Calculated properties

* Ti2SiGeO8 (I-4m2, No. 119): SCAN+rVV10 mean electron mass 3.39 electron masses
* GeSi11 (P31m, No. 157): r²SCAN mean electron mass 0.27 electron masses
* Fe6Co2MnNi (I4mm, No. 107), I4mm order with 71% unlike pairs: MEAM (force field) bulk modulus 183 GPa
* YNi3Si2 (P6/mmm, No. 191): AM05 density of states within about 0.2 eV of the Fermi level 0.774 states/eV per atom
* MgTiIrAl (F-43m, No. 216): RPA@r2SCAN energy of formation -0.66 eV per atom
* V3Cr3RhGa (R3, No. 146), on the lattice of V3Mo3RhGa: PBEsol net moment 0.28 μB per atom
* Cu2B2SSe3 (P1, No. 1): r²SCAN calculated smallest direct gap 1.691 eV
* BeZrIrAl (F-43m, No. 216): HSEsol mean electron mass 1.29 electron masses
* CdGa2PbAs4 (I-42m, No. 121): r²SCAN volume 26.2 Å³ per atom
* ordered In0.625Ga0.375Se (P3m1, No. 156): rev-vdW-DF2 energy of formation -0.49 eV per atom
* TiMoSe2Te2 (C2/m, No. 12): r2SCAN+D3(BJ) volume 23.7 Å³ per atom
* ordered Ta0.5Nb0.5Rh3 (P4/mmm, No. 123), -4.5% biaxial strain in the (001) plane, other dimensions held: r²SCAN calculated band gap 0.00 eV
* Ta2WO8 (P1, No. 1), on the lattice of V2WO8: HSE06 calculated band gap 1.52 eV
* ZnGa3AsTe4 (P1, No. 1), on the lattice of ZnIn3AsTe4: r²SCAN calculated smallest direct gap 0.793 eV
* InScB2N4 (I-42m): PBEsol calculated band gap 2.08 eV
* BaGdMn4O7 (Cmc21): PBE+U volume 15.4 Å³ per atom